First-principles data

compound, symmetry, observed, method, remark, formation energy [eV/atom]
NaBaAgPbSe₄, "I4̄, tetragonal", -, r2SCAN+rVV10, -, -0.98
WV₂C₂, "R3̄m, rhombohedral", -, r2SCAN+SOC, -, -0.32
LuSc2InN, P4/mmm, -, WC, -, -1.18
Sr2IrPdN2, Pmmm, -, DFT (PBEsol), -, -0.61
Li₂TaNbSe₆, "R3, rhombohedral", -, DFT-LDA, doubtful: it includes the strain energy of another functional's geometry, -0.77
ScLaAl2Si2, P-3m1, -, TM, -, -0.60
NaLiCdSiS₂Se₂, "P1, triclinic", -, PET-MAD-S 1.6 (machine-learned potential), -, -1.01
TiTe₂ (titanium(IV) telluride), "P6₃/mmc, hexagonal", TiTe2 (P-3m1): formation enthalpy = -50.9 kcal/mol, rVV10, -, -0.55
SrCaBi₂O₆, "R3, rhombohedral", -, SevenNet-l3i5+D3(BJ) (machine-learned potential), -, -1.95
Nb5RuCN5, P3m1, -, DFT (PBEsol), -, -0.78
LaPtGaN, P4/nmm, -, r2SCAN+SOC, -, -1.14
SnGe₂S₆, "C2/c, monoclinic", -, OFR2, doubtful: it includes the strain energy of another functional's geometry, -0.36